First-principles data

According to r²SCAN on HSE06 geometries, Si on Hf's site next to a vacancy of O in HfO2 (Pca21) (charge +1, spin 1/2, on the O site with 4 Hf at a mean 2.18 Å, about C1 symmetry, nucleus: O with 4 Hf at 2.12 to 2.32 Å, 4.11 Å from the atom with the most spin) (remark: the electron may be partly the host's own; in a test radical the isotropic part was over 25% off the all-electron value) has a ¹⁷O A_iso of -9.34 MHz and an axial component of the ¹⁷O hyperfine tensor, (A∥ − A_iso)/2 of -3.16 MHz.